First-principles data

## fluorinated monoclinic HfO2(-111), with 18.3 F per nm², surface Hf atom (bonded to 4 F and 4 O; 2.2 Å below the adsorbate-free surface's top heavy atom) beside intact adsorbed RuO4, coverage 0.76 per nm²
PBEsol ΔSCF on r2SCAN+rVV10 geometries results
remark: its lab check passed, but had no case like this; the surface is metastable, as it has a lower form; a bond of the surface opens; less sure for a transition metal in a compound
Hf 4f7/2 core-level shift with respect to the substrate line: 0.97 eV